| Crystal | Space group | System | Functional | Outer atoms move out from slab middle (Li) [Å] |
|---|---|---|---|---|
| LiBa2GaS4 (lithium barium gallium sulfide) | P21/m | (10-1) face, Li termination above Ba | r2SCAN+rVV10 | -0.44 |